lone Cs atom on a substrate-free pristine 1T-HfSe2 single layer, at the first-order saddle point of the penetration path by r2SCAN+rVV10 (remark: the spin state depends on the k-mesh) -> Hirshfeld moment of Cs 0.00 μB, net spin moment 1 μB